Simulation summary

The (001) surface of MnP-type CrP (Pnma) (11.9 Å film) was studied in SevenNet-l3i5 (machine-learned potential), where its surface energy equals 1.92 J/m².